Task: estimate the DFT-r2SCAN result for Al1 Co2 Ir2 Mn2 Si1 [P-4m2, No. 115].
Answer: absorption of a small sphere in water (400 to 700 nm) 8.5 μm²/μm³ and absorption of a small sphere in water (700 to 1350 nm) 6.0 μm²/μm³

Q: What does r2SCAN+U give for Co1 F8 K6 [R-3m, No. 166]?
A: The nearest neighbours (Co–F) is 2.09 Å and the nearest neighbours (K–F) is 2.60 Å.

Q: What does DFT-HSE06 give for half-Heusler VCoSn?
A: The calculated band gap is 1.32 eV.

Q: What does DFT-r2SCAN give for In11 Mg1 [P4/mmm, No. 123]?
A: The states at the Fermi level is 0.41 per eV per atom.

Task: estimate the r2SCAN+rVV10 result for Bi1 In3 [I4/mmm, No. 139].
Answer: field gradient Vzz (Bi) 6.65 ×10²¹ V/m², field gradient's asymmetry (Bi) 0.00, quadrupole coupling size (Bi) 67.9 MHz and highest NQR line (Bi) 11.3 MHz

Task: estimate the DFT-r2SCAN result for Cu6 Ge1 Sn1 [P-6m2, No. 187].
Answer: volume 13.2 Å³ per atom

Task: estimate the DFT-r2SCAN result for Ga3 Ge2 Y3 Zn1 [P-62m, No. 189].
Answer: permittivity at 633 nm (ε1) 4.8 and permittivity at 633 nm (ε2) 24

Task: estimate the DFT-r2SCAN result for B2 Os1 Yb1 [Pnma, No. 62].
Answer: log moment slope with log volume 5.26 and hydrostatic bulk modulus 211 GPa